rev-vdW-DF2 gives the reaction CH2CH(CH2)O* → CH2CH(CH)O* + H* on Mo(321) (remark: not checked against measurements) a reaction energy for separately adsorbed reactants and products of -0.21 eV.

RPBE predicts that a Si dangling bond back-bonded to three N atoms near the interface of Si3N4 on the polar faces of Al0.25Ga0.75N (5.1 Å into the amorphous Si3N4 from interface 2, the N face, (000-1), of Al0.25Ga0.75N against Si3N4, total charge 0, reaction: Si• + HF → Si-F + H) (remark: one path at one site in one model; the start was held apart, and is no minimum; the path dips below its start; not checked against measurements) has an energy of reaction (final minus initial state) of -0.10 eV.

LAK on r2SCAN geometries predicts that an O atom (bonded to 3 In; to 4 In without the defect; 1.66 Å from the defect) at interstitial H (charge +1; as a hydroxyl; nearest metals Ga at 2.5 Å, Ga at 2.6 Å, In at 2.7 Å, In at 2.8 Å and In at 2.9 Å) in amorphous InGaO_x (In/Ga = 2/1) (remark: such values missed their lab check; a learned potential made the glass) has a C_Q(¹⁷O) of 2.82 MHz.

harmonic transition-state theory on RPBE//rev-vdW-DF2 gives the reaction Ru(acac)3* → Ru(acac)2* + acac* on Ru/Si-terminated CsCl-type RuSi(110) (acac: acetylacetonate) (remark: DFT didn't follow the whole path) a log10 of the backward rate constant in site⁻¹ s⁻¹ at 300 °C and unit coverages of -0.8 and a log10 of the reaction probability per gas-surface collision at 300 °C of -32.0.

r2SCAN meta-GGA gives an interstitial iridium atom in alpha-Al2O3 (R-3c, No. 167) (net spin 0 μB at charge +3 and 1 μB at charge +2, in a metastable form at charge +3) (remark: the same atoms are lower as another defect; the carrier changes its orbital on the way; such barriers missed their lab check, and real ones can be far lower) a ΔEb for e⁻ capture (Marcus), initial charge state +3 of 0.51 eV, a classical activation energy for hole capture at charge +2, from the CC diagram of 0.35 eV and a Marcus hole-capture barrier, q = +2 of 0.28 eV.

HSE06 hybrid DFT predicts that a Si dangling bond (backed by three O) with added OH near the interface of nitrided SiO2 on Si(001) (5.9 Å into the amorphous SiO2 from interface 1) (remark: one site in one model; the site was built around H, so may be tight; a lower structure may be missing; not checked against measurements) has an energy released on binding a free OH radical (positive if bound), charge 0 throughout of 5.54 eV, a binding energy (positive if bound) relative to a free OH radical (Fermi level at the VBM of Si) of 5.36 eV, a binding energy (positive if bound) relative to a free OH radical (Fermi level at mid-gap of Si) of 5.54 eV and a binding energy (positive if bound) relative to a free OH radical (Fermi level at the CBM of Si) of 5.54 eV.

r2SCAN+rVV10//rev-vdW-DF2 predicts that the reaction Mo(N(CH3)2)4(g) + 2 SiH3N(CH3)2(g) → MoSi2(s) + 6 HN(CH3)2(g) (remark: this method missed its lab check, putting depositions too far uphill) has a reaction energy (electronic) of -3.11 eV, a free energy change of the reaction at 200 °C, 1 bar of each gas of -4.63 eV, a free energy change of the reaction at 300 °C, 1 bar of each gas of -5.03 eV and a free energy change of the reaction at 400 °C, 1 bar of each gas of -5.42 eV.

r2SCAN+rVV10 predicts that tetragonal (P42/nmc) ZrO2 with Y on 12.5% of the cation sites, Ge on 6.25% of the cation sites and compensating vacancies on 3.12% of the O sites (stress-free, one quasi-random Zr26Y4Ge2O62 cell) has a volume per cation of 33.75 Å^3.

ωB97X-D3(BJ) predicts that gaseous Ru(NMe2)3 (name: tris(dimethylamido)ruthenium) has a distance from central Ru to ligand N of 1.867 Å and a N-Ru-N bond angle of 120 deg.

RPBE predicts that migration of the fluorine interstitial in Ni (Fm-3m, No. 225) (ferromagnetic, at the highest saddle for diffusion in three dimensions, F next to 6 Ni) has a lower vibrational energy ħω of F perpendicular to the migration path (host atoms fixed) of 47 meV and a ħω of F (stiffer of two modes perpendicular to the path, fixed host) of 48 meV.

RPBE//rev-vdW-DF2 predicts that SiH3 adsorbate on IrSi(011) with Si termination, indexed with axes b < a < c (remark: the same calculation in rev-vdW-DF2 missed its lab check; some starts fell apart, so it may be short-lived) has an E_form using SiH4 gas and H2 gas as references of -0.90 eV.

ωB97M-V//r2SCAN+rVV10 predicts that the reaction Hf(SCH3)2* + 2 Cl* → Hf vacancy + HfCl2(SCH3)2(g) at a top Hf atom (originally bonded to 4 O and 3 Cl) on Cl-terminated (-111) surface of monoclinic HfO2 with 9.2 Cl atoms per nm² (1.31 nm² cell) (remark: not checked against measurements; includes the strain of a crowded layer; may include a rearrangement of the surface) has a desorption energy (E_des) of the etch product of 2.73 eV.